Si-I, Ge_Si-V_Si pair, charge +1, spin 1/2, about Cs symmetry, nucleus: Si with 4 Si at 2.35 to 2.36 Å, 3.84 Å from the atom with the most spin
functional: r2SCAN on HSE06 geometries
remark: sensitive to the k-mesh; the isotropic part lacks core polarization
isotropic ²⁹Si hyperfine coupling a: -30.3 MHz
axial ²⁹Si hyperfine coupling b (A∥ = a + 2b): -4.84 MHz

single Ni atom on free-standing monolayer 1H-MoS2 doped with O at both S sites of one column, where it lands, in a periodic sheet of 81 atoms
functional: HSE06+rVV10 on r2SCAN+rVV10 geometries
highest filled level relative to the vacuum (on the atom's side): -5.94 eV
lowest empty level relative to the vacuum (on the atom's side): -4.19 eV

the reaction cyclo[C(CH(CH3)2)CHCC(CH3)(O)CHCH]* → cyclo[C(CH(CH2)(CH3))CHCC(CH3)(O)CHCH]* + H* on Ru(10-15)
functional: RPBE//rev-vdW-DF2
activation barrier from the adsorbed reactant: 0.43 eV

clean TiN(100) surface, RuO4 adsorbed on a full inhibitor layer of thiophene (bound by thiophene → C4H3S* + ½ H2; 3.9 per nm²), 1.78 nm² cell
functional: transition-state theory on r2SCAN+rVV10
remark: not checked against measurements; its electronic state is in doubt; with estimated vibrations
Arrhenius activation energy of molecular desorption (250 °C): 4.20 eV
log10 of the prefactor of molecular desorption in s⁻¹ (250 °C): 17.8
log10 of the rate constant of molecular desorption in s⁻¹ (150 °C): -32.3
log10 of the rate constant of molecular desorption in s⁻¹ (250 °C): -22.7
log10 of the rate constant of molecular desorption in s⁻¹ (350 °C): -16.2

β-Si3N4(0001) surface with OH and NH densities of 6.0 and 6.0 nm⁻², respectively, reaction N-H* + HfI4 → N-HfI3* + HI, 1.50 nm² cell
functional: ωB97M-V//r2SCAN+rVV10
remark: r2SCAN+rVV10 missed its lab check on barriers; other bonds change too; the saddle may be that of another motion; the slab has a lower form
transition-state energy (relative to the separated reactants): 0.76 eV

S–Co pair (neutral atoms, isolated), lowest electronic state found, spin-unrestricted
functional: scalar-relativistic MP2
remark: unlike r2SCAN's
net number of unpaired spins (1.3 Å apart): 1
net number of unpaired spins (1.4 Å apart): 1
net number of unpaired spins (1.5 Å apart): 1
net number of unpaired spins (1.6 Å apart): 1

breaking of the Si-Ge bond in a cluster model of SiGe, SiH3-GeH3, on reaction with F⁻ in the aqueous phase, 3 further explicit waters, etchant at 1 mol/L, associative path
functional: r2SCAN-D4/SMD//B3LYP-D4
remark: this method missed its lab check; the change with temperature is unreliable; ωB97M-V's barriers for Ge and SiGe are far above those from measured etch rates
log10 of the Eyring rate per bond in s⁻¹ (80 °C, 1 mol/L of etchant): 1.6

F atom loss from gaseous RhF2 to form RhF
functional: B2GP-PLYP-D3(BJ)//ωB97X-D3(BJ)
remark: not checked against measurements
bond dissociation energy at 0 K: 4.36 eV

rutile TiO2 with 1 Be for Ti and 1 interstitial Be in 8 formula units, lowest arrangement found, stress-free, space group P1, the ideal rutile cell's axes a ≤ b
functional: r2SCAN+rVV10
remark: not checked against measurements; the rutile cell is partly reconstructed; undoped rutile TiO2 comes out much too soft; includes local shifts around the defects
mean polar displacement of Ti along a: 0.020 Å
mean polar displacement of Ti along b: 0.017 Å
mean polar displacement of Ti along c: 0.001 Å

w-AlN:Y with Y at 33.3% of cation sites, (0001) film at -3% biaxial strain, one quasi-random Al32Y16N48 cell
functional: PBEsol
remark: not checked against measurements
lattice constant a: 3.250 Å
lattice constant c: 5.326 Å

SrTiO3(001) (tetragonal phase, TiO2 termination, no adsorbates), etch step *OH + *OH → *O + H2O(g) (H2O forming from OH and a neighbouring OH; once the site has reacted with 2 HF), 1.21 nm² cell
functional: HSE06-D3(BJ)//r2SCAN+rVV10
remark: not checked against measurements; the initial surface may have a lower form
reaction energy (to the separated products): 1.38 eV
reaction energy (to the adsorbed products, before desorption): 0.82 eV

doubly H-occupied O vacancy in low-density a-InGaZnO4, ρ = 4.75 g cm⁻³, Fermi level at the conduction band minimum, against ½O2 and ½H2
functional: HSE06
remark: a learned potential made the glass; not checked against measurements
standard deviation over sites of the formation energy (charge +2): 0.52 eV
standard deviation over sites of the formation energy (charge 0): 0.50 eV

OH-terminated amorphous SiO2 (4.1 OH nm⁻²), band of the bend of CH bonded to two C (mixed with the C-C stretch of CH bonded to two C; the highest in wavenumber of 6 such; one mode per cell) at the reacting site after the step O-H* + SiPh(OMe)3 → O-SiPh(OMe)2* + MeOH, 1.5 nm² cell
functional: rev-vdW-DF2
remark: such values missed their lab check in r2SCAN+rVV10; one small patch, and a learned potential made the glass; the product may have lower forms
harmonic wavenumber: 1472 cm-1

(CH3)3CN adsorbed on the Mo(110) surface precovered with 9.1 × 10^14 O atoms/cm², 1.75 nm² cell
functional: RPBE//rev-vdW-DF2
remark: the same calculation in rev-vdW-DF2 missed its lab check on clean surfaces; the clean surface's cell may differ in width
change in adsorption energy from the clean surface (positive if weaker): 0.60 eV

near-interface Si dangling-bond defect in Al2O3/Si(001) (three Si neighbors) after substitution of N for the undercoordinated atom, 0.9 Å into the Si from interface 1, the upper (001) face of Si against Al2O3
functional: r²SCAN
remark: one site in one model; one charge is only metastable; the same calculation in HSE06 missed its lab check
transition level above valence band of Si (0/-1): 1.38 eV
transition level above valence band of Si (0/-2): 1.17 eV
transition level above valence band of Si (-1/-2): 0.95 eV

a-In–Ga–Zn–O with cation ratio In:Ga:Zn = 3:2:1, In atom (bonded to 6 O; 3.52 Å from the defect) at interstitial H (charge -1; as a hydroxyl; nearest metals Ga at 2.4 Å, Zn at 2.6 Å, In at 2.7 Å, Ga at 2.8 Å and In at 2.9 Å)
functional: LAK on r2SCAN geometries
remark: such values missed their lab check, which had only other elements; a learned potential made the glass; it may ionize in a larger cell; metals trap two of the electrons, and in HSE06 such forms are almost never as stable as charge +1; the sign means little, as η is near 1
quadrupole coupling C_Q of ¹¹⁵In: -273 MHz

amorphous HfO2 with 6.7 OH per nm², RuO4 adsorbed, 1.19 nm² cell
functional: HSE06-D3(BJ)//r2SCAN+rVV10
remark: not checked against measurements; a structure isn't fully relaxed; one patch of a glass that a learned potential made
molecular adsorption energy (negative if bound): -0.76 eV

hydrogen transfer from adsorbed CH3C(CH)CH to the Si-terminated (10-11) surface of hexagonal MoSi2 to form adsorbed CH2C(CH)CH
functional: rev-vdW-DF2
C-H distance in the transition state (breaking bond): 1.82 Å
magnitude of the transition state's imaginary frequency (rigid slab): 599 cm-1
net Bader charge on the adsorbate in the transition state: -2.20 e
zero-point correction to the forward barrier: -0.16 eV

dissociative electron ionisation of isolated WO(OH)2 (products: WO(OH), OH⁺, 2 e⁻)
functional: CCSD(T)//ωB97X-D3(BJ)
remark: not checked against measurements
thermochemical threshold energy at 0 K: 18.24 eV

substitutional Ti on the Se site in freestanding 1T-PtSe2 monolayer
functional: rev-vdW-DF2
most stable charge with Fermi level in mid gap: 0.00 e

W(110)–amorphous SiO2–W(110) junction with O added at an areal density of 1.8 nm⁻², Si atom (bonded to 3 O at 1.61 to 1.69 Å and 1 Si at 2.39 Å; 2.6 Å into the amorphous SiO2 from the electrode's outer plane) in a stack
functional: PBEsol ΔSCF on r2SCAN geometries
remark: atoms' shifts narrowly missed their lab check; one small model of the interface; the stack has a lower, rebuilt form; the oxide's binding energies are probably too high
core-level Si 2p binding energy (from the Fermi level, calibrated to one measured line): 101.99 eV

polar orthorhombic (Pca21) Hf0.5Zr0.5O2 with Lu on 6.25% of the cation sites and compensating vacancies on 1.56% of the O sites, stress-free, one quasi-random Hf15Zr15Lu2O63 cell, uniform polarization reversal with oxygen crossing the cation planes, through Pbcm
functional: r²SCAN
remark: not checked against measurements
switching barrier: 162.8 meV per formula unit
energy of the reversed state relative to the start, with the dopants left in place: 3.2 meV per formula unit
spontaneous polarization (half the charge switched along c): 67.6 μC/cm²

wz-GaN:Mg,Si with 16.7% Mg and 16.7% Si as percentages of all cation sites, (0001) film at 0% biaxial strain, one quasi-random Ga32Mg8Si8N48 cell
functional: LDA
remark: the same calculation in HSE06 missed its lab check
calculated band gap (counting any defect levels): 1.84 eV

clean W(110) surface, reaction MoCp2H2 → C10H11Mo* + H* (by C-H scission; MoCp2H2 = bis(cyclopentadienyl)dihydridomolybdenum) at a full inhibitor layer of bis(dimethylamino)dimethylsilane (bound by SiMe2(NMe2)2 → SiC4H12N* + C2H6N*; 1.3 per nm²), 1.48 nm² cell
functional: r2SCAN+rVV10
remark: an unconfirmed saddle; other bonds change too; the inhibitors move aside, over an unknown barrier
Bader charge of the reacting C atom at the transition state: -0.28 e
Bader charge of the reacting H atom at the transition state: 0.01 e

bare Cu(111), reaction HfCp(NMe2)3 → C11H22HfN3* + H* (by C-H scission; HfCp(NMe2)3 = (cyclopentadienyl)tris(dimethylamido)hafnium) at a full inhibitor layer of butylamine (bound by BuNH2 → C4H10N* + ½ H2; 6.1 per nm²), less one molecule per cell,, 1.48 nm² cell
functional: r2SCAN+rVV10
remark: a surface atom is drawn up, over an unknown barrier; an unconfirmed saddle
reacting C-H distance at the transition state: 2.33 Å
reacting H-Cu distance at the transition state: 1.57 Å
reacting C-Cu distance at the transition state: 3.86 Å

alpha-Al2O3, Sb_Al, charge +1, spin 1/2, about C3 symmetry, nucleus: Al with 6 O at 1.83 to 2.00 Å, 3.47 Å from the atom with the most spin, mean of 3 alike
functional: HSE06
remark: this charge is never the stable one; the isotropic part lacks core polarization
isotropic ²⁷Al hyperfine coupling a: -2.03 MHz
axial ²⁷Al hyperfine coupling b (A∥ = a + 2b): 0.50 MHz

the reaction CH3C* → CH2C* + H* on Si-terminated C54-TiSi2(111)
functional: r2SCAN+rVV10//rev-vdW-DF2
remark: the same calculation in rev-vdW-DF2 missed its lab check
activation barrier from the adsorbed reactant: 0.68 eV

aqueous reaction Si(NH2)2(OH)-NH2 + HF2⁻ (Si–N scission, SiN_x cluster model), 3 further explicit waters, etchant at 1 mol/L, associative path
functional: PBE0-D3(BJ)/SMD//B3LYP-D4
remark: this method missed its lab check
Gibbs energy of the reactant complex relative to the separated reactants (25 °C): 6.2 kJ/mol
Gibbs energy of the first transition state relative to the separated reactants (Si-F forms, 25 °C): 38.3 kJ/mol
Gibbs energy of the first intermediate relative to the separated reactants (adduct, 25 °C): -22.5 kJ/mol
Gibbs energy of the second intermediate relative to the separated reactants (adduct, 25 °C): -27.5 kJ/mol
Gibbs energy of the second transition state relative to the separated reactants (Si-N breaks, 25 °C): -13.5 kJ/mol
Gibbs energy of the product complex relative to the separated reactants (25 °C): -30.6 kJ/mol

gas-phase dissociation SiCl3(NHMe)⁻ → SiCl3 + NHMe⁻
functional: ωB97M-V//ωB97X-D3(BJ)
remark: not checked against measurements
dissociation energy at 0 K: 4.37 eV

freestanding rutile-type TiO2 (P42/mnm) nanosheet with (110) faces and a thickness of 4 cation layers, 2×1 cell, with 2 × (O replaced by 2 F) on each face per 38 Å² cell
functional: one-shot HSE06 on r2SCAN+rVV10 orbitals and geometries
remark: not checked against measurements; these methods wrongly put other TiO2 phases below rutile
energy relative to the bulk rutile (P42/mnm) phase and free HF and H2O at 0 K: -141.7 meV per cation

vacuum-separated ZrO2 (110) slab containing 6 cation planes and constructed from the tetragonal structure (space group P42/nmc), indexed on a 3.6 × 3.6 × 5.2 Å cell, with 2 NH3 taken up on each face per 26 Å² cell
functional: one-shot HSE06 on r2SCAN+rVV10 orbitals and geometries
remark: not checked against measurements; it may have no barrier to the lower form; sensitive to the arrangement of H; only metastable; the k-mesh can miss a band edge
ionisation energy (mean of both faces): 5.67 eV
electron affinity (mean of both faces): 0.42 eV
calculated band gap (counting any surface states): 5.26 eV

BaTiO3 perovskite, (001) film clamped to the lattice of SrMoO3, space group Cm, pseudocubic axes a ≤ b
functional: r2SCAN+rVV10
remark: not checked against measurements
lattice constant a: 3.961 Å
lattice constant b: 3.961 Å
lattice constant c: 4.074 Å
volume per formula unit: 63.93 Å³
mean bond angle at the anions that join octahedra: 172.7 degrees
largest deviation of a cell angle from 90°: 0.1 degrees